DFT results

We ran HSE06 on missing O atom near the interface of amorphous HfO$_2$ with amorphous InGa$_3$Zn$_2$O$_8$ (2.0 Å into the amorphous HfO2 from interface 1, total charge +1, reaction: H in the O vacancy → the vacancy + H on a nearby anion) (remark: one path at one site in one model; may include a change elsewhere in the stack; the products have a lower arrangement; not checked against measurements) and found that its reverse activation energy is 0.27 eV and its reaction energy (negative = exothermic) is 1.30 eV.